First-principles data

Interstitial hydrogen (H<sub>i</sub>) in Zn<sub>4</sub>P<sub>6</sub>S<sub>18</sub> (space group C2/m) was studied in r2SCAN+rVV10 with HSE06 band edges, where its zero phonon line (hole capture at charge -1) equals 1.45 eV, its relaxation energy (hole capture at charge -1) equals 0.59 eV, its emission peak if radiative (hole capture at charge -1) equals 0.86 eV and its emission width at 300 K (hole capture at charge -1) equals 0.47 eV.